First-principles data

Manganese on a lattice site (Mn_{Si}) in c-Si (charge -2, spin 5/2, about Td symmetry, nucleus: Si with 4 Si at 2.34 to 2.36 Å, 5.96 Å from the atom with the most spin, mean of 12 alike) was studied in r²SCAN on HSE06 geometries (remark: the isotropic part lacks core polarization), where its ²⁹Si isotropic hyperfine coupling constant equals -3.83 MHz and its ²⁹Si dipolar hyperfine coupling T (A∥ = a_iso + 2T) equals -0.34 MHz.